At the r2SCAN level, Cu_Si at the (114)[1-10] symmetric tilt grain boundary in C11b WSi2 (Si substitutional site, 0.7 Å off the boundary plane, 1 solute/0.82 nm²) (remark: not checked against measurements) shows an impurity segregation energy with respect to a substitutional lattice site in bulk WSi2 (negative if bound) of -0.53 eV.

At the RPBE level, Ru substituting for W at the tetragonal WSi2(110)/Ta-terminated WC-type TaN(0001) coincidence interface (0.71 nm² of interface per solute atom, surface cell ratio 4:9, relative rotation 0.2°, residual TaN strain 3.1% / 2.3%) (remark: not checked against measurements; an idealized interface, with no sites tried inside the TaN) shows a ΔE_seg for the lowest-energy segregation site, bulk WSi2 substitutional reference (negative = attractive) of -1.55 eV.